tetragonal ordered VGe0.5Si1.5 [P4mm]; r2SCAN meta-GGA; calculated density 5.50 g/cm^3; atomization energy per atom 4.83 eV per atom; electronic DOS g(E_F) 0.387 per eV per atom
orthorhombic LiLuTiO4 [Pnma]; r2SCAN meta-GGA; calculated density 6.52 g/cm^3; ΔE vs. competing phases 111 meV/atom; atomization energy per atom 6.37 eV per atom
cubic TiSe3O8 [Ia-3]; r2SCAN+rVV10; calculated density 4.36 g/cm^3; ΔE vs. competing phases 68 meV/atom; atomization energy per atom 4.36 eV per atom
monoclinic Na2LiMgB6C6 [Cm]; r2SCAN meta-GGA; calculated density 2.30 g/cm^3; ΔE vs. competing phases 48 meV/atom; atomization energy per atom 5.70 eV per atom; electronic DOS g(E_F) 0.22 per eV per atom
rhombohedral SrGe2As2 [R-3m]; r2SCAN meta-GGA; calculated density 5.28 g/cm^3; ΔE vs. competing phases 129 meV/atom; atomization energy per atom 3.52 eV per atom
trigonal AlGe2Si2As [P3m1]; r2SCAN+rVV10; calculated density 3.86 g/cm^3; ΔE vs. competing phases 58 meV/atom; atomization energy per atom 4.24 eV per atom
cubic ScPt2Sn [Fm-3m]; r2SCAN meta-GGA; calculated density 12.97 g/cm^3; ΔE vs. competing phases 96 meV/atom; atomization energy per atom 5.57 eV per atom; electronic DOS g(E_F) 0.47 per eV per atom
hexagonal CaGaC3 [P6_3/mmc]; r2SCAN meta-GGA; calculated density 3.49 g/cm^3; ΔE vs. competing phases -16 meV/atom; atomization energy per atom 5.84 eV per atom; electronic DOS g(E_F) 0.19 per eV per atom